Si(100)(2×1) with two H atoms per dimer (one on each Si), etch step (*Si)2(*SiH)CF + HF(g) → (*Si)2CHF + *SiHF (HF breaking the C-Si dimer bond; C in place of the reacting Si atom), 1.18 nm² cell
functional: r2SCAN+rVV10
C-H distance at the transition state (a bond that the reaction forms): 1.70 Å
Si-F distance at the transition state (a bond that the reaction forms): 2.34 Å
H-F distance at the transition state (a bond that the reaction breaks): 1.00 Å
C-Si distance at the transition state (a bond that the reaction breaks): 3.11 Å
lower bound on the transition state's imaginary frequency: 263 cm-1

bare W(110), reaction Si(OH)(OtBu)3 → C12H27O4Si* + H* (by C-H scission; Si(OH)(OtBu)3 = tris(tert-butoxy)(hydroxy)silane), 1.13 nm² cell
functional: r2SCAN+rVV10
remark: crowded by its periodic images
C-H distance at the transition state (a bond that the reaction breaks): 1.47 Å
lower bound on the transition state's imaginary frequency: 1166 cm-1

pristine (100) surface of TiN, reaction SiMe3(OMe) → C4H11OSi* + H* (by C-H scission, on the surface's metal atoms; SiMe3(OMe) = methoxytrimethylsilane), 1.16 nm² cell
functional: r2SCAN+rVV10
C-H distance at the transition state (a bond that the reaction breaks): 1.64 Å
lower bound on the transition state's imaginary frequency: 1009 cm-1
zero-point correction to the transition-state energy (relative to the separated reactants): -0.13 eV

bare Pt(111), reaction Si(nPr)(OMe)3 → C6H15O3Si* + H* (by C-H scission; Si(nPr)(OMe)3 = trimethoxy(propyl)silane), 1.07 nm² cell
functional: r2SCAN+rVV10
remark: its electronic state is in doubt
C-H distance at the transition state (a bond that the reaction breaks): 1.43 Å
lower bound on the transition state's imaginary frequency: 857 cm-1
zero-point correction to the transition-state energy (relative to the separated reactants): -0.15 eV

Mo(110) surface, no adsorbates or surface termination groups, reaction Me* → CH2* + H* (ligand's decomposition on a metal; following CH4 → Me* + H), 1.12 nm² cell
functional: r2SCAN+rVV10
C-H distance at the transition state (a bond that the reaction breaks): 1.59 Å
lower bound on the transition state's imaginary frequency: 1107 cm-1

bare (111) face of copper, reaction aniline → C6H6N* + H* (by C-H scission), 0.88 nm² cell
functional: r2SCAN+rVV10
C-H distance at the transition state (a bond that the reaction breaks): 1.69 Å
lower bound on the transition state's imaginary frequency: 960 cm-1

otherwise H-terminated Si(001)-(2×1) with rebonded SB steps, reaction CH3* + H* → CH4(g) (recombinative desorption) at the two atoms of the upper terrace's last dimer (Si-CH3 and Ge-H), 4.73 nm² cell
functional: r2SCAN+rVV10
C-H distance at the transition state (a bond that the reaction forms): 1.41 Å
Si-C distance at the transition state (a bond that the reaction breaks): 2.13 Å
Ge-H distance at the transition state (a bond that the reaction breaks): 2.01 Å
lower bound on the transition state's imaginary frequency: 1191 cm-1

ruthenium (0001) surface with an ordered (2×2) oxygen adlayer in hcp hollows at 1/4 monolayer coverage, reaction Hf(NEtMe)4 → C12H31HfN4* + H* (by C-H scission, on the surface's metal atoms; Hf(NEtMe)4 = tetrakis(ethylmethylamido)hafnium), 1.01 nm² cell
functional: r2SCAN+rVV10
remark: crowded by its periodic images
C-H distance at the transition state (a bond that the reaction breaks): 1.71 Å
lower bound on the transition state's imaginary frequency: 281 cm-1
zero-point correction to the transition-state energy (relative to the separated reactants): -0.10 eV

bare TiC(100), reaction SiMe3(NMe2) → C5H14NSi* + H* (by C-H scission; SiMe3(NMe2) = (dimethylamino)trimethylsilane), 1.21 nm² cell
functional: r2SCAN+rVV10
C-H distance at the transition state (a bond that the reaction breaks): 1.57 Å
lower bound on the transition state's imaginary frequency: 912 cm-1

H:InP(001)-2×2, reaction Ga(C2H5)3(g) + H* → Ga(C2H5)2* + C2H6(g) (exchange with a surface group; the molecule's C atom bonds to the surface group's H atom, and the rest of the molecule stays on the surface) at a surface P atom, one H on each dimer, 1.39 nm² cell
functional: r2SCAN+rVV10
C-H distance at the transition state (a bond that the reaction forms): 1.52 Å
Ga-C distance at the transition state (a bond that the reaction breaks): 2.17 Å
P-H distance at the transition state (a bond that the reaction breaks): 1.64 Å
lower bound on the transition state's imaginary frequency: 935 cm-1

Ir(111) surface, no adsorbates or surface termination groups, reaction NMe2* → MeN=CH2* + H* (ligand's decomposition on a metal; following HNMe2 → NMe2* + H), 1.02 nm² cell
functional: r2SCAN+rVV10
C-H distance at the transition state (a bond that the reaction breaks): 1.39 Å
lower bound on the transition state's imaginary frequency: 643 cm-1

bare (0001) face of cobalt, reaction Ta(NMe2)5 → C10H29N5Ta* + H* (by C-H scission; Ta(NMe2)5 = pentakis(dimethylamido)tantalum), 0.84 nm² cell
functional: r2SCAN+rVV10
remark: crowded by its periodic images
C-H distance at the transition state (a bond that the reaction breaks): 1.67 Å
lower bound on the transition state's imaginary frequency: 486 cm-1
zero-point correction to the transition-state energy (relative to the separated reactants): -0.16 eV

bare TiSi2(001) in the C54 phase, reaction EtOH → C2H5O* + H* (by C-H scission, with further changes of bonds; EtOH = ethanol), 1.57 nm² cell
functional: r2SCAN+rVV10
remark: the slab has a lower form
C-H distance at the transition state (a bond that the reaction breaks): 1.61 Å
lower bound on the transition state's imaginary frequency: 751 cm-1

bare (111) face of rhodium, reaction aniline → C6H6N* + H* (by C-H scission), 0.99 nm² cell
functional: r2SCAN+rVV10
remark: r2SCAN+rVV10's magnetism here may be an artefact
C-H distance at the transition state (a bond that the reaction breaks): 1.71 Å
lower bound on the transition state's imaginary frequency: 829 cm-1

otherwise H-covered GaN(0001), reaction CH3* + H* → CH4(g) (recombinative desorption) at two neighbouring top atoms (In-CH3 and Ga-H), H on three top atoms in four, 1.05 nm² cell
functional: r2SCAN+rVV10
C-H distance at the transition state (a bond that the reaction forms): 1.34 Å
In-C distance at the transition state (a bond that the reaction breaks): 2.39 Å
Ga-H distance at the transition state (a bond that the reaction breaks): 2.01 Å
lower bound on the transition state's imaginary frequency: 1078 cm-1

pristine (110) surface of NiAl, reaction Hf(NMe2)4 → C8H23HfN4* + H* (by C-H scission; Hf(NMe2)4 = tetrakis(dimethylamido)hafnium), 0.92 nm² cell
functional: r2SCAN+rVV10
remark: crowded by its periodic images
C-H distance at the transition state (a bond that the reaction breaks): 1.59 Å
lower bound on the transition state's imaginary frequency: 964 cm-1
zero-point correction to the transition-state energy (relative to the separated reactants): -0.04 eV

otherwise H-terminated GaN(0001) slab with its in-plane lattice constants strained by +3.0%, reaction CH3* + H* → CH4(g) (recombinative desorption) at two neighbouring top atoms (Ga-CH3 and Ga-H), H on three top atoms in four, 1.11 nm² cell
functional: r2SCAN+rVV10
C-H distance at the transition state (a bond that the reaction forms): 1.38 Å
Ga-C distance at the transition state (a bond that the reaction breaks): 2.17 Å
Ga-H distance at the transition state (a bond that the reaction breaks): 1.94 Å
lower bound on the transition state's imaginary frequency: 1150 cm-1

clean NiSi(010) facet (space group No. 62 in the Pnma setting, shortest lattice vector b), reaction SiMe3(NMe2) → C5H14NSi* + H* (by C-H scission; SiMe3(NMe2) = (dimethylamino)trimethylsilane), 1.13 nm² cell
functional: r2SCAN+rVV10
remark: the slab has a lower form
C-H distance at the transition state (a bond that the reaction breaks): 1.59 Å
lower bound on the transition state's imaginary frequency: 933 cm-1
zero-point correction to the transition-state energy (relative to the separated reactants): -0.09 eV

otherwise clean In0.5Ga0.5P(110), reaction CH3* + H* → CH4(g) (recombinative desorption) at two bonded surface atoms (Ga-CH3 and P-H), 1.36 nm² cell
functional: r2SCAN+rVV10
remark: one random arrangement of the alloy
C-H distance at the transition state (a bond that the reaction forms): 1.58 Å
Ga-C distance at the transition state (a bond that the reaction breaks): 2.13 Å
P-H distance at the transition state (a bond that the reaction breaks): 1.70 Å
lower bound on the transition state's imaginary frequency: 1128 cm-1

AlN(0001)-(2×2):H with N adatoms, reaction Mg(C5H5)2(g) + H* → MgC5H5* + C5H6(g) (exchange with a surface group; the molecule's C atom bonds to the surface group's H atom, and the rest of the molecule stays on the surface) at a surface N adatom, 1.00 nm² cell
functional: r2SCAN+rVV10
remark: the saddle covers only a later part of the step
C-H distance at the transition state (a bond that the reaction forms): 1.32 Å
Mg-C distance at the transition state (a bond that the reaction breaks, shortest of 5): 2.45 Å
Mg-C distance at the transition state (a bond that the reaction breaks, longest of 5): 3.55 Å
N-H distance at the transition state (a bond that the reaction breaks): 1.54 Å
lower bound on the transition state's imaginary frequency: 994 cm-1

GaN(0001) with H background coverage around the reaction site, reaction CH3* + H* → CH4(g) (recombinative desorption) at two neighbouring top atoms (Sc-CH3 and Ga-H), H on three top atoms in four, 1.05 nm² cell
functional: r2SCAN+rVV10
C-H distance at the transition state (a bond that the reaction forms): 1.54 Å
Sc-C distance at the transition state (a bond that the reaction breaks): 2.30 Å
Ga-H distance at the transition state (a bond that the reaction breaks): 1.91 Å
lower bound on the transition state's imaginary frequency: 1158 cm-1

otherwise clean GaP(001)-2×4 with mixed dimers, reaction CH3* + H* → CH4(g) (recombinative desorption) at the two atoms of one dimer (Ga-CH3 and P-H), 2.36 nm² cell
functional: r2SCAN+rVV10
remark: the surface rearranged as it relaxed
C-H distance at the transition state (a bond that the reaction forms): 1.54 Å
Ga-C distance at the transition state (a bond that the reaction breaks): 2.17 Å
P-H distance at the transition state (a bond that the reaction breaks): 1.70 Å
lower bound on the transition state's imaginary frequency: 1195 cm-1